Simulation summary

Q: What does HSE06 (partly with r²SCAN force constants) + T-matrix and Boltzmann transport give for Au on Ge's site in diamond-cubic Ge (Fd-3m) (charge -1, no free-carrier scattering, 1e20 defects/cm³) (remark: the same calculation in r2SCAN missed its lab check on dopants that give free carriers; rough, as its electronic state depends on the k-points; the force constants are rough)?
A: The average mass-only phonon-defect scattering rate at 0.5 THz is 0.033 ns⁻¹, the average mass-only phonon-defect scattering rate at 1 THz is 0.77 ns⁻¹, the average mass-only phonon-defect scattering rate at 1.5 THz is 11 ns⁻¹, the average mass-only phonon-defect scattering rate at 2 THz is 69 ns⁻¹, the average mass-only phonon-defect scattering rate at 3 THz is 24 ns⁻¹ and the average mass-only phonon-defect scattering rate at 4 THz is 10 ns⁻¹.

Q: What does r²SCAN + T-matrix and Boltzmann transport give for Y at the Si position (YSi) in zinc-blende GeSi (F-43m) (ordered approximant, charge state q = +1, with Y off-centering, 1 x 10^20 defects per cm³, electron–phonon scattering not included) (remark: this method missed its lab check on dopants that give free carriers; rough, as its electronic state depends on the k-points; the real, disordered material conducts heat much less well; sensitive to a small gap between the defect's levels)?
A: The average mass-only phonon-defect scattering rate at 0.5 THz is 0.0070 ns⁻¹, the average mass-only phonon-defect scattering rate at 1 THz is 0.13 ns⁻¹, the average mass-only phonon-defect scattering rate at 1.5 THz is 0.89 ns⁻¹, the average mass-only phonon-defect scattering rate at 2 THz is 5.3 ns⁻¹, the average mass-only phonon-defect scattering rate at 3 THz is 36 ns⁻¹ and the average mass-only phonon-defect scattering rate at 4 THz is 16 ns⁻¹.

Q: What does HSE06 (partly with r²SCAN force constants) + T-matrix and Boltzmann transport give for Ga on In's site in bixbyite In2O3 (Ia-3) (S6-symmetric In site, neutral, 1e20 defects/cm³) (remark: the same calculation in r2SCAN missed its lab check)?
A: The average mass-only phonon-defect scattering rate at 0.5 THz is 0.0022 ns⁻¹, the average mass-only phonon-defect scattering rate at 1 THz is 0.035 ns⁻¹, the average mass-only phonon-defect scattering rate at 1.5 THz is 0.18 ns⁻¹, the average mass-only phonon-defect scattering rate at 2 THz is 0.62 ns⁻¹, the average mass-only phonon-defect scattering rate at 3 THz is 6.8 ns⁻¹ and the average mass-only phonon-defect scattering rate at 4 THz is 17 ns⁻¹.

Q: What does HSE06 (partly with r²SCAN force constants) + T-matrix and Boltzmann transport give for Ge at the Ga position (GeGa) in ZnInGaO4 (IGZO) (R3m) (ordered host, 1×10²⁰ defects per cm³ in charge state +1, excluding free-carrier scattering) (remark: the same calculation in r2SCAN missed its lab check on dopants that give free carriers; the real, disordered material conducts heat much less well)?
A: The average mass-only phonon-defect scattering rate at 0.5 THz is 9.2e-06 ns⁻¹, the average mass-only phonon-defect scattering rate at 1 THz is 0.00015 ns⁻¹, the average mass-only phonon-defect scattering rate at 1.5 THz is 0.00077 ns⁻¹, the average mass-only phonon-defect scattering rate at 2 THz is 0.0024 ns⁻¹, the average mass-only phonon-defect scattering rate at 3 THz is 0.0041 ns⁻¹ and the average mass-only phonon-defect scattering rate at 4 THz is 0.038 ns⁻¹.

Q: What does PBEsol (partly with r²SCAN force constants) + T-matrix and Boltzmann transport give for Au on C's site in 4H-SiC (P63mc) (4H polytype, hexagonal (h) C site, charge +1, no free-carrier scattering, 1e20 defects/cm³) (remark: the same calculation in r2SCAN missed its lab check on dopants that give free carriers; from a small supercell, whose images affect the defect strongly)?
A: The average mass-only phonon-defect scattering rate at 2 THz is 6.3 ns⁻¹, the average mass-only phonon-defect scattering rate at 3 THz is 100 ns⁻¹, the average mass-only phonon-defect scattering rate at 4 THz is 820 ns⁻¹, the average mass-only phonon-defect scattering rate at 6 THz is 100 ns⁻¹, the average mass-only phonon-defect scattering rate at 8 THz is 60 ns⁻¹ and the average mass-only phonon-defect scattering rate at 12 THz is 89 ns⁻¹.

Task: estimate the HSE06 (partly with r²SCAN force constants) + T-matrix and Boltzmann transport result for Ta at the B position (TaB) in c-boron nitride (charge q = 0, 2S = 2, n_def = 1×10²⁰ cm⁻³) (remark: the same calculation in r2SCAN missed its lab check; leaves out scattering by the defect's spin or reorientation; the force constants are rough).
Answer: average mass-only phonon-defect scattering rate at 3 THz 8.3 ns⁻¹, average mass-only phonon-defect scattering rate at 4 THz 66 ns⁻¹, average mass-only phonon-defect scattering rate at 6 THz 710 ns⁻¹, average mass-only phonon-defect scattering rate at 8 THz 120 ns⁻¹, average mass-only phonon-defect scattering rate at 12 THz 57 ns⁻¹ and average mass-only phonon-defect scattering rate at 16 THz 55 ns⁻¹

Task: estimate the PBEsol (partly with r²SCAN force constants) + T-matrix and Boltzmann transport result for Sn at the B position (SnB) in zinc-blende boron monophosphide (charge state +1, free-carrier scattering neglected, defect concentration 1 × 10²⁰ cm⁻³) (remark: the same calculation in r2SCAN missed its lab check on dopants that give free carriers; from a small supercell, whose images affect the defect strongly).
Answer: average mass-only phonon-defect scattering rate at 1.5 THz 0.57 ns⁻¹, average mass-only phonon-defect scattering rate at 2 THz 2.2 ns⁻¹, average mass-only phonon-defect scattering rate at 3 THz 25 ns⁻¹, average mass-only phonon-defect scattering rate at 4 THz 360 ns⁻¹, average mass-only phonon-defect scattering rate at 6 THz 97 ns⁻¹ and average mass-only phonon-defect scattering rate at 8 THz 70 ns⁻¹

Q: What does r²SCAN + T-matrix and Boltzmann transport give for In on Ga's site in beta-Ga2O3 (C2/m) (octahedral Ga site, neutral, 1e20 defects/cm³) (remark: this method missed its lab check; the longest shear waves are probably too slow)?
A: The average mass-only phonon-defect scattering rate at 1 THz is 0.036 ns⁻¹.

Q: What does r²SCAN + T-matrix and Boltzmann transport give for P at the B position (PB) in cubic boron monoarsenide (charge state +2, free-carrier scattering neglected, defect concentration 1 × 10²⁰ cm⁻³) (remark: this method missed its lab check on dopants that give free carriers)?
A: The average mass-only phonon-defect scattering rate at 1.5 THz is 0.017 ns⁻¹, the average mass-only phonon-defect scattering rate at 2 THz is 0.057 ns⁻¹, the average mass-only phonon-defect scattering rate at 3 THz is 0.37 ns⁻¹, the average mass-only phonon-defect scattering rate at 4 THz is 2.0 ns⁻¹, the average mass-only phonon-defect scattering rate at 6 THz is 4.2 ns⁻¹ and the average mass-only phonon-defect scattering rate at 8 THz is 1.1 ns⁻¹.

Q: What does HSE06 (partly with r²SCAN force constants) + T-matrix and Boltzmann transport give for O at the P position (OP) in InP (indium monophosphide) (neutral charge state, 1 unpaired electron, defect concentration 1 × 10²⁰ cm⁻³) (remark: the same calculation in r2SCAN missed its lab check; leaves out scattering by the defect's spin or reorientation)?
A: The average mass-only phonon-defect scattering rate at 0.5 THz is 0.00076 ns⁻¹, the average mass-only phonon-defect scattering rate at 1 THz is 0.014 ns⁻¹, the average mass-only phonon-defect scattering rate at 1.5 THz is 0.11 ns⁻¹, the average mass-only phonon-defect scattering rate at 2 THz is 0.60 ns⁻¹ and the average mass-only phonon-defect scattering rate at 3 THz is 0.54 ns⁻¹.

Task: estimate the PBEsol (partly with r²SCAN force constants) + T-matrix and Boltzmann transport result for As on Ga's site in wurtzite GaN (P63mc) (neutral, 1e20 defects/cm³) (remark: the same calculation in r2SCAN missed its lab check).
Answer: average mass-only phonon-defect scattering rate at 1 THz 0.00028 ns⁻¹, average mass-only phonon-defect scattering rate at 1.5 THz 0.0015 ns⁻¹, average mass-only phonon-defect scattering rate at 2 THz 0.0050 ns⁻¹, average mass-only phonon-defect scattering rate at 3 THz 0.034 ns⁻¹, average mass-only phonon-defect scattering rate at 4 THz 0.24 ns⁻¹ and average mass-only phonon-defect scattering rate at 6 THz 0.68 ns⁻¹

Task: estimate the HSE06 (partly with r²SCAN force constants) + T-matrix and Boltzmann transport result for Mn on Al's site in wurtzite AlN (P63mc) (neutral, 4 unpaired electrons, 1e20 defects/cm³) (remark: the same calculation in r2SCAN missed its lab check; leaves out scattering by the defect's spin or reorientation).
Answer: average mass-only phonon-defect scattering rate at 2 THz 0.14 ns⁻¹, average mass-only phonon-defect scattering rate at 3 THz 0.83 ns⁻¹, average mass-only phonon-defect scattering rate at 4 THz 3.5 ns⁻¹, average mass-only phonon-defect scattering rate at 6 THz 51 ns⁻¹, average mass-only phonon-defect scattering rate at 8 THz 51 ns⁻¹ and average mass-only phonon-defect scattering rate at 12 THz 40 ns⁻¹

Task: estimate the PBEsol (partly with r²SCAN force constants) + T-matrix and Boltzmann transport result for O at the P position (OP) in GaP (gallium monophosphide) (charge state +1, free-carrier scattering neglected, defect concentration 1 × 10²⁰ cm⁻³) (remark: the same calculation in r2SCAN missed its lab check on dopants that give free carriers; rough, as an atom is too loosely held to be harmonic).
Answer: average mass-only phonon-defect scattering rate at 0.5 THz 0.00050 ns⁻¹, average mass-only phonon-defect scattering rate at 1 THz 0.0086 ns⁻¹, average mass-only phonon-defect scattering rate at 1.5 THz 0.051 ns⁻¹, average mass-only phonon-defect scattering rate at 2 THz 0.22 ns⁻¹ and average mass-only phonon-defect scattering rate at 3 THz 2.1 ns⁻¹

Q: What does r²SCAN + T-matrix and Boltzmann transport give for P at the O position (PO) in alpha-beryllium monoxide (neutral charge state, 1 unpaired electron, defect concentration 1 × 10²⁰ cm⁻³) (remark: this method missed its lab check; leaves out scattering by the defect's spin or reorientation; the change in the bonds probably reaches beyond the atoms calculated)?
A: The average mass-only phonon-defect scattering rate at 3 THz is 0.15 ns⁻¹, the average mass-only phonon-defect scattering rate at 4 THz is 0.51 ns⁻¹, the average mass-only phonon-defect scattering rate at 6 THz is 3.7 ns⁻¹, the average mass-only phonon-defect scattering rate at 8 THz is 21 ns⁻¹, the average mass-only phonon-defect scattering rate at 12 THz is 40 ns⁻¹ and the average mass-only phonon-defect scattering rate at 16 THz is 45 ns⁻¹.

Task: estimate the r²SCAN + T-matrix and Boltzmann transport result for Al at the Sn position (AlSn) in rutile tin(IV) oxide (P4_2/mnm) (charge state -1, free-carrier scattering neglected, defect concentration 1 × 10²⁰ cm⁻³) (remark: this method missed its lab check on dopants that give free carriers).
Answer: average mass-only phonon-defect scattering rate at 1.5 THz 0.43 ns⁻¹, average mass-only phonon-defect scattering rate at 2 THz 1.4 ns⁻¹, average mass-only phonon-defect scattering rate at 3 THz 7.5 ns⁻¹, average mass-only phonon-defect scattering rate at 4 THz 27 ns⁻¹, average mass-only phonon-defect scattering rate at 6 THz 59 ns⁻¹ and average mass-only phonon-defect scattering rate at 8 THz 39 ns⁻¹

Q: What does r²SCAN + T-matrix and Boltzmann transport give for C at the Ga position (CGa) in GaAs (gallium monoarsenide) (charge state +1, free-carrier scattering neglected, defect concentration 1 × 10²⁰ cm⁻³) (remark: this method missed its lab check on dopants that give free carriers)?
A: The average mass-only phonon-defect scattering rate at 0.5 THz is 0.0073 ns⁻¹, the average mass-only phonon-defect scattering rate at 1 THz is 0.13 ns⁻¹, the average mass-only phonon-defect scattering rate at 1.5 THz is 0.79 ns⁻¹, the average mass-only phonon-defect scattering rate at 2 THz is 4.4 ns⁻¹, the average mass-only phonon-defect scattering rate at 3 THz is 35 ns⁻¹ and the average mass-only phonon-defect scattering rate at 4 THz is 10 ns⁻¹.

Task: estimate the PBEsol (partly with r²SCAN force constants) + T-matrix and Boltzmann transport result for Ga at the Mg position (GaMg) in MgO (magnesium monoxide) (charge state +1, free-carrier scattering neglected, defect concentration 1 × 10²⁰ cm⁻³) (remark: the same calculation in r2SCAN missed its lab check on dopants that give free carriers).
Answer: average mass-only phonon-defect scattering rate at 2 THz 0.44 ns⁻¹, average mass-only phonon-defect scattering rate at 3 THz 3.4 ns⁻¹, average mass-only phonon-defect scattering rate at 4 THz 23 ns⁻¹, average mass-only phonon-defect scattering rate at 6 THz 150 ns⁻¹, average mass-only phonon-defect scattering rate at 8 THz 31 ns⁻¹ and average mass-only phonon-defect scattering rate at 12 THz 18 ns⁻¹

Task: estimate the HSE06 (partly with r²SCAN force constants) + T-matrix and Boltzmann transport result for Ru on a lattice site (RuC) in diamond (carbon) (neutral charge state, defect density 1×10²⁰ cm⁻³) (remark: the same calculation in r2SCAN missed its lab check; from a small supercell, whose images affect the defect strongly).
Answer: average mass-only phonon-defect scattering rate at 4 THz 3.6 ns⁻¹, average mass-only phonon-defect scattering rate at 6 THz 44 ns⁻¹, average mass-only phonon-defect scattering rate at 8 THz 680 ns⁻¹, average mass-only phonon-defect scattering rate at 12 THz 140 ns⁻¹, average mass-only phonon-defect scattering rate at 16 THz 65 ns⁻¹ and average mass-only phonon-defect scattering rate at 24 THz 75 ns⁻¹

Task: estimate the r²SCAN + T-matrix and Boltzmann transport result for Fe at the Hf position (FeHf) in monoclinic hafnium(IV) oxide (P2_1/c) (1 × 10^20 defects per cm^3, each with charge -1 and 5 unpaired electrons, no phonon scattering by free carriers) (remark: this method missed its lab check on dopants that give free carriers; leaves out scattering by the defect's spin or reorientation; the host's anharmonic force constants fit less well than usual).
Answer: average mass-only phonon-defect scattering rate at 1.5 THz 0.50 ns⁻¹, average mass-only phonon-defect scattering rate at 2 THz 1.6 ns⁻¹, average mass-only phonon-defect scattering rate at 3 THz 9.9 ns⁻¹, average mass-only phonon-defect scattering rate at 4 THz 34 ns⁻¹, average mass-only phonon-defect scattering rate at 6 THz 48 ns⁻¹ and average mass-only phonon-defect scattering rate at 8 THz 32 ns⁻¹

Task: estimate the PBEsol (partly with r²SCAN force constants) + T-matrix and Boltzmann transport result for Zr on In's site in zinc-blende InAs (F-43m) (charge +1, no free-carrier scattering, 1e20 defects/cm³) (remark: the same calculation in r2SCAN missed its lab check on dopants that give free carriers; the host's gap nearly or wholly closes in this functional).
Answer: average mass-only phonon-defect scattering rate at 0.5 THz 0.0033 ns⁻¹, average mass-only phonon-defect scattering rate at 1 THz 0.10 ns⁻¹, average mass-only phonon-defect scattering rate at 1.5 THz 2.5 ns⁻¹ and average mass-only phonon-defect scattering rate at 2 THz 3.0 ns⁻¹

Q: What does r²SCAN + T-matrix and Boltzmann transport give for F on O's site in wurtzite ZnO (P63mc) (charge +1, no free-carrier scattering, 1e20 defects/cm³) (remark: this method missed its lab check on dopants that give free carriers)?
A: The average mass-only phonon-defect scattering rate at 1.5 THz is 0.0017 ns⁻¹, the average mass-only phonon-defect scattering rate at 2 THz is 0.0053 ns⁻¹, the average mass-only phonon-defect scattering rate at 3 THz is 0.043 ns⁻¹ and the average mass-only phonon-defect scattering rate at 4 THz is 0.037 ns⁻¹.

Q: What does HSE06 (partly with r²SCAN force constants) + T-matrix and Boltzmann transport give for B at the Zr position (BZr) in monoclinic zirconium(IV) oxide (charge state -1, off-site B (interstitial–vacancy-like), free-carrier scattering neglected, defect concentration 1×10²⁰ cm⁻³) (remark: the same calculation in r2SCAN missed its lab check on dopants that give free carriers; the host's anharmonic force constants fit less well than usual)?
A: The average mass-only phonon-defect scattering rate at 1.5 THz is 0.33 ns⁻¹, the average mass-only phonon-defect scattering rate at 2 THz is 0.99 ns⁻¹, the average mass-only phonon-defect scattering rate at 3 THz is 5.1 ns⁻¹, the average mass-only phonon-defect scattering rate at 4 THz is 16 ns⁻¹, the average mass-only phonon-defect scattering rate at 6 THz is 65 ns⁻¹ and the average mass-only phonon-defect scattering rate at 8 THz is 64 ns⁻¹.

Task: estimate the r²SCAN + T-matrix and Boltzmann transport result for S at the O position (SO) in argutite (germanium(IV) oxide) (neutral charge state, defect density 1×10²⁰ cm⁻³) (remark: this method missed its lab check).
Answer: average mass-only phonon-defect scattering rate at 1.5 THz 0.0076 ns⁻¹, average mass-only phonon-defect scattering rate at 2 THz 0.024 ns⁻¹, average mass-only phonon-defect scattering rate at 3 THz 0.12 ns⁻¹, average mass-only phonon-defect scattering rate at 4 THz 0.40 ns⁻¹, average mass-only phonon-defect scattering rate at 6 THz 8.2 ns⁻¹ and average mass-only phonon-defect scattering rate at 8 THz 25 ns⁻¹

Q: What does PBEsol (partly with r²SCAN force constants) + T-matrix and Boltzmann transport give for S at the O position (SO) in alpha-aluminum(III) oxide (neutral charge state, defect density 1×10²⁰ cm⁻³) (remark: the same calculation in r2SCAN missed its lab check)?
A: The average mass-only phonon-defect scattering rate at 2 THz is 0.029 ns⁻¹, the average mass-only phonon-defect scattering rate at 3 THz is 0.16 ns⁻¹, the average mass-only phonon-defect scattering rate at 4 THz is 0.57 ns⁻¹, the average mass-only phonon-defect scattering rate at 6 THz is 5.0 ns⁻¹, the average mass-only phonon-defect scattering rate at 8 THz is 16 ns⁻¹ and the average mass-only phonon-defect scattering rate at 12 THz is 27 ns⁻¹.

Q: What does HSE06 (partly with r²SCAN force constants) + T-matrix and Boltzmann transport give for Na on Al's site in zinc-blende AlP (F-43m) (charge -2, no free-carrier scattering, 1e20 defects/cm³) (remark: the same calculation in r2SCAN missed its lab check on dopants that give free carriers)?
A: The average mass-only phonon-defect scattering rate at 1 THz is 0.00074 ns⁻¹, the average mass-only phonon-defect scattering rate at 1.5 THz is 0.0041 ns⁻¹, the average mass-only phonon-defect scattering rate at 2 THz is 0.015 ns⁻¹, the average mass-only phonon-defect scattering rate at 3 THz is 0.13 ns⁻¹, the average mass-only phonon-defect scattering rate at 4 THz is 0.73 ns⁻¹ and the average mass-only phonon-defect scattering rate at 6 THz is 1.7 ns⁻¹.